Q: What does HSE06 on r²SCAN geometries give for a Ga atom (bonded to 4 O; 3.28 Å from the defect) at interstitial H (charge -1; as a hydroxyl; nearest metals Zn at 2.5 Å, Zn at 2.6 Å, In at 2.7 Å, Ga at 3.0 Å and Zn at 3.0 Å) in amorphous 1:3:6 indium-gallium-zinc oxide (remark: such values missed their lab check; a learned potential made the glass; it may ionize in a larger cell; metals trap two of the electrons, and in HSE06 such forms are almost never as stable as charge +1; includes a lasting rearrangement of the glass)?
A: The C_Q(⁷¹Ga) is 19.9 MHz.

Q: What does r²SCAN with semicore states give for a Ga atom (bonded to 5 O at 1.83 to 1.98 Å) in amorphous InGaZnO₄ with a low mass density of 5.53 g cm⁻³ (defect-free, quenched sample 5) (remark: such values missed their lab check; a learned potential made the glass)?
A: The C_Q(⁷¹Ga) is -7.1 MHz.

Task: estimate the HSE06 on r²SCAN geometries result for a Ga atom (bonded to 5 O; 2.37 Å from the defect) at interstitial H (charge +1; as a hydroxyl; nearest metals Ga at 2.4 Å, Ga at 2.7 Å, In at 2.7 Å, Zn at 2.8 Å and Ga at 2.9 Å) in amorphous 2:3:1 indium-gallium-zinc oxide (remark: such values missed their lab check; a learned potential made the glass).
Answer: C_Q(⁷¹Ga) 15.3 MHz

Q: What does LAK on r²SCAN geometries give for a Ga atom (bonded to 4 O at 1.79 to 1.89 Å) in amorphous gallium zinc oxide with an atomic Ga:Zn ratio of 1:1 (defect-free, quenched sample 1) (remark: such values missed their lab check; a learned potential made the glass; the sign means little, as η is near 1)?
A: The C_Q(⁷¹Ga) is -19.4 MHz.

Task: estimate the LAK on r²SCAN geometries result for a Ga atom (bonded to 4 O at 1.79 to 1.87 Å) in amorphous 2:2:1 indium-gallium-zinc oxide (defect-free, quenched sample 4) (remark: such values missed their lab check; a learned potential made the glass; the sign means little, as η is near 1).
Answer: C_Q(⁷¹Ga) 17.0 MHz

Q: What does LAK on r²SCAN geometries give for a Ga atom (bonded to 5 O; to 4 O without the defect; 2.99 Å from the defect) at interstitial H (charge -1; as a hydroxyl; nearest metals Ga at 2.3 Å, Zn at 2.3 Å, In at 2.6 Å, Ga at 2.8 Å and Ga at 3.0 Å) in amorphous 1:2:1 indium-gallium-zinc oxide (remark: such values missed their lab check; a learned potential made the glass; it may ionize in a larger cell; metals trap two of the electrons, and in HSE06 such forms are almost never as stable as charge +1; the sign means little, as η is near 1)?
A: The C_Q(⁷¹Ga) is -10.4 MHz.

Task: estimate the HSE06 on r²SCAN geometries result for a Ga atom (bonded to 4 O; 2.97 Å from the defect) at an O vacancy (charge +2; the missing O was bonded to 2 Ga and 1 Zn; nearest metals Zn at 2.6 Å, Ga at 3.0 Å, Zn at 3.1 Å, Ga at 3.1 Å and In at 3.1 Å) in amorphous In-Ga-Zn oxide (In:Ga:Zn = 1:1:4) (remark: such values missed their lab check; a learned potential made the glass; includes a lasting rearrangement of the glass).
Answer: C_Q(⁷¹Ga) 20.1 MHz

Q: What does LAK on r²SCAN geometries give for a Ga atom (neighbours O at 1.81, 1.84 and 1.85 Å; H at 1.58 Å; nearest metal In at 3.01 Å; 1.58 Å from the defect) at an O vacancy holding two H (charge +2; as one H on metal and a hydroxyl; the missing O was bonded to 1 In and 2 Ga; nearest metals Ga at 1.7 Å, Ga at 2.2 Å, In at 2.4 Å, In at 3.2 Å and Ga at 3.4 Å) in amorphous indium gallium oxide with an atomic In:Ga ratio of 3:1 (remark: such values missed their lab check; a learned potential made the glass; includes a lasting rearrangement of the glass)?
A: The C_Q(⁷¹Ga) is -11.4 MHz and the asymmetry ηQ of the quadrupole coupling tensor is 0.82.

Q: What does LAK on r²SCAN geometries give for a Ga atom (bonded to 4 O at 1.82 to 1.90 Å) in amorphous 4:1:1 indium-gallium-zinc oxide (defect-free, quenched sample 3) (remark: such values missed their lab check; a learned potential made the glass)?
A: The C_Q(⁷¹Ga) is 16.3 MHz.

Q: What does r2SCAN meta-GGA give for a Ga atom (bonded to 5 O; 3.91 Å from the defect) at an O vacancy (charge +2; the missing O was bonded to 1 Ga and 2 Zn; nearest metals Ga at 2.3 Å, Zn at 2.9 Å, Ga at 2.9 Å, Zn at 2.9 Å and Ga at 3.3 Å) in amorphous gallium zinc oxide with an atomic Ga:Zn ratio of 5:1 (remark: such values missed their lab check; a learned potential made the glass)?
A: The C_Q(⁷¹Ga) is 16.7 MHz and the asymmetry ηQ of the quadrupole coupling tensor is 0.42.

Task: estimate the r2SCAN meta-GGA result for a Ga atom (with a share of the trapped electrons; neighbours O at 1.84, 1.87 and 1.93 Å; nearest metal In at 2.81 Å; 1.62 Å from the defect) at an O vacancy (charge 0; the missing O was bonded to 2 In and 1 Ga; nearest metals Ga at 1.6 Å, In at 1.9 Å, In at 2.6 Å, Zn at 2.7 Å and Zn at 2.9 Å) in amorphous 2:1:1 indium-gallium-zinc oxide (remark: such values missed their lab check; a learned potential made the glass).
Answer: C_Q(⁷¹Ga) 13.7 MHz and asymmetry ηQ of the quadrupole coupling tensor 0.85

Task: estimate the HSE06 on r²SCAN geometries result for a Ga atom (bonded to 4 O; 3.50 Å from the defect) at an O vacancy holding two H (charge +2; as one H on metal and a hydroxyl; the missing O was bonded to 2 In and 1 Ga; nearest metals Ga at 1.8 Å, In at 2.2 Å, In at 2.4 Å, Ga at 3.4 Å and Zn at 3.5 Å) in amorphous 3:1:2 indium-gallium-zinc oxide (remark: such values missed their lab check; a learned potential made the glass; the sign means little, as η is near 1).
Answer: C_Q(⁷¹Ga) 11.6 MHz

Q: What does HSE06 on r²SCAN geometries give for a Ga atom (bonded to 5 O at 1.85 to 2.11 Å) in amorphous 1:3:2 indium-gallium-zinc oxide (defect-free, quenched sample 3) (remark: such values missed their lab check; a learned potential made the glass; the sign means little, as η is near 1)?
A: The C_Q(⁷¹Ga) is 15.2 MHz.

Task: estimate the HSE06 on r²SCAN geometries result for a Ga atom (bonded to 4 O at 1.80 to 1.84 Å) in amorphous Ga2O3 (defect-free, quenched sample 4) (remark: such values missed their lab check; a learned potential made the glass).
Answer: C_Q(⁷¹Ga) 14.2 MHz

Task: estimate the r2SCAN meta-GGA result for a Ga atom (bonded to 5 O at 1.82 to 2.31 Å) in amorphous indium gallium oxide with an atomic In:Ga ratio of 1:1 (defect-free, quenched sample 2) (remark: such values missed their lab check; a learned potential made the glass).
Answer: C_Q(⁷¹Ga) -24.5 MHz and asymmetry ηQ of the quadrupole coupling tensor 0.41

Q: What does r2SCAN meta-GGA give for a Ga atom (bonded to 4 O and 1 H; to 5 O without the defect; 1.83 Å from the defect) at an O vacancy holding two H (charge +2; as one H on metal and a hydroxyl; the missing O was bonded to 3 Ga; nearest metals Ga at 1.6 Å, Ga at 2.0 Å, Ga at 2.3 Å, Zn at 3.1 Å and Ga at 3.2 Å) in amorphous gallium zinc oxide with an atomic Ga:Zn ratio of 2:1 (remark: such values missed their lab check; a learned potential made the glass)?
A: The C_Q(⁷¹Ga) is 21.9 MHz and the asymmetry ηQ of the quadrupole coupling tensor is 0.14.

Q: What does LAK on r²SCAN geometries give for a Ga atom (bonded to 4 O; 2.21 Å from the defect) at interstitial H (charge -1; as H on metal; nearest metals Zn at 1.7 Å, Zn at 1.8 Å, Ga at 2.2 Å, Zn at 2.9 Å and Zn at 3.1 Å) in amorphous In-Ga-Zn oxide (In:Ga:Zn = 1:1:2) (remark: such values missed their lab check; a learned potential made the glass; usually not the lowest form at this charge; includes a lasting rearrangement of the glass; the sign means little, as η is near 1)?
A: The C_Q(⁷¹Ga) is -22.2 MHz.

Task: estimate the r2SCAN meta-GGA result for a Ga atom (bonded to 5 O; 3.56 Å from the defect) at interstitial H (charge +1; as a hydroxyl; nearest metals Ga at 2.3 Å, Zn at 2.5 Å, Ga at 2.5 Å, Ga at 2.5 Å and Zn at 2.8 Å) in amorphous 1:4:1 indium-gallium-zinc oxide (remark: such values missed their lab check; a learned potential made the glass).
Answer: C_Q(⁷¹Ga) -13.9 MHz and asymmetry ηQ of the quadrupole coupling tensor 0.77